First-principles data

We ran DFT-r2SCAN on the ordered Hf0.5Zr0.5N (001) surface (P4/mmm) and found that its specific surface energy is 1.6 J/m².
We ran r2SCAN+rVV10 on the CuAu-ordered GaAs0.5P0.5 (100) surface (P-4m2) and found that its specific surface energy is 0.9 J/m².
We ran DFT-r2SCAN on the Bi3AuO6 (101) surface (P2/m) and found that its specific surface energy is 0.5 J/m².
We ran r2SCAN+rVV10 on the GaAl2Sb3 (13-3) surface (Cc) and found that its specific surface energy is 0.7 J/m².
We ran r2SCAN+rVV10 on the AgMg2InTe4 (101) surface (I-42m) and found that its specific surface energy is 0.5 J/m².
When the ErFeRu (011) surface (Imma) is calculated with r2SCAN+rVV10, the specific surface energy is 2.3 J/m².
When the monoclinic SrBiO3 (111) surface is calculated with DFT-r2SCAN (remark: perhaps lowered by a distortion), the specific surface energy is 0.7 J/m².
When the NiGa2O4 (211) surface (Imma) is calculated with r2SCAN+U (remark: may be polar), the specific surface energy is 1.7 J/m².
We ran DFT-r2SCAN on the ZrWTc2 (110) surface (Fm-3m) and found that its specific surface energy is 2.8 J/m².
We ran r2SCAN+U on the Li2MnSiO4 (010) surface (Pmn21) and found that its specific surface energy is 0.6 J/m².
We ran DFT-r2SCAN on the ZrVMo (001) surface (Imma) and found that its specific surface energy is 2.5 J/m².
When the RbBaAg2Te4 (118) surface (I4mm) is calculated with DFT-r2SCAN, the specific surface energy is 0.3 J/m².
We ran r2SCAN+rVV10 on the Ti2CuIn (102) surface (P4/mmm) and found that its specific surface energy is 1.7 J/m².
When the Hf4NbN5 (01-18) surface (R-3m) is calculated with DFT-r2SCAN, the specific surface energy is 1.8 J/m².
When the Tb3NiSi2 (101) surface (Pnma) is calculated with DFT-r2SCAN, the specific surface energy is 1.1 J/m².
We ran DFT-r2SCAN on the (210) surface of Co2GaGe (Fm-3m) and found that its specific surface energy is 1.5 J/m².
We ran r2SCAN+rVV10 on the Cu16Cd7FeSn8Te16S16 (001) surface (Fmm2) and found that its specific surface energy is 0.6 J/m².
We ran r2SCAN+rVV10 on the (210) surface of LaCu (Pnma) and found that its specific surface energy is 1.1 J/m².
We ran DFT-PBEsol on the Tc5Si3 (112) surface (I4/mcm) and found that its specific surface energy is 2.5 J/m².
We ran DFT-r2SCAN on the (100) surface of Cu9Al27BiAs17Se18 (Pmm2) and found that its specific surface energy is 0.7 J/m².
We ran DFT-r2SCAN on the Y6Al3O (221) surface (Cmc21) and found that its specific surface energy is 1.1 J/m².
When the CuCdIn4 (112) surface (P4/mcc) is calculated with DFT-r2SCAN, the specific surface energy is 0.5 J/m².
When the LuPt2Si (100) surface (Pnma) is calculated with DFT-PBEsol, the specific surface energy is 1.8 J/m².
We ran r2SCAN+rVV10 on the NaIn3As2Se2 (114) surface (P-4m2) and found that its specific surface energy is 0.6 J/m².